## rhombohedral Lu₂GeBr₂ (No. 166)
r2SCAN+rVV10 results
convex hull distance ΔE_hull: 0.0 meV atom⁻¹
energy of cohesion: 4.82 eV/atom
crystallographic density D_x: 7.18 g/cm^3